DFT results

Q: What does r²SCAN+rVV10 give for C$_{10}$H$_{14}$Cl$_{2}$N$_{4}$O$_{7}$P$_{2}$ in C2/c?
A: The NN C–Cl separation is 1.72 angstrom.

Q: What does r2SCAN give for MnNi4In in F-43m?
A: The nearest-neighbour spacing d(Ni–Ni) is 2.38 angstrom, the NN Mn–Ni separation is 2.79 angstrom and the NN Ni–In separation is 2.79 angstrom.

Q: What does r²SCAN+rVV10 give for K$_{2}$CaZnP$_{2}$ in Ibam?
A: The NN Zn–P separation is 2.54 angstrom, the NN Ca–P separation is 2.80 angstrom and the NN K–P separation is 3.16 angstrom.

Q: What does r2SCAN give for Sc$_{2}$ZrCo$_{2}$ in P4/mbm?
A: The nearest-neighbour spacing d(Co–Co) is 2.17 angstrom, the NN Zr–Co separation is 2.59 angstrom and the NN Sc–Co separation is 2.86 angstrom.

Q: What does r2SCAN give for BaIr$_{2}$Al$_{2}$ in P4/nmm?
A: The NN Ir–Al separation is 2.48 angstrom and the NN Ba–Ir separation is 3.36 angstrom.

Task: estimate the r²SCAN+U result for Ba3Fe2SnO9 in P-3m1.
Answer: NN Fe–O separation 1.96 angstrom, NN Sn–O separation 2.07 angstrom and NN Ba–O separation 2.82 angstrom

Q: What does r2SCAN give for ZrCo$_{2}$Sn$_{2}$ in Pmmn?
A: The NN Co–Sn separation is 2.63 angstrom and the NN Zr–Co separation is 2.64 angstrom.

Q: What does r²SCAN+rVV10 give for Sr$_{3}$OTe$_{2}$ in C2/c?
A: The NN Sr–O separation is 2.35 angstrom and the NN Sr–Te separation is 3.31 angstrom.